Calculated properties

1. Na2SO4 (space group Pnma): r2SCAN+rVV10 net magnetic moment 0.0 μB/atom
2. Mg2OsH6 (space group Fm-3m): r²SCAN net magnetic moment 0.0 μB/atom
3. hexagonal LiTaO₂ (space group #194): r²SCAN net magnetic moment 0.0 μB/atom
4. monoclinic TmOF (space group #14): r²SCAN (remark: 4f moments left out) net magnetic moment 0.0 μB/atom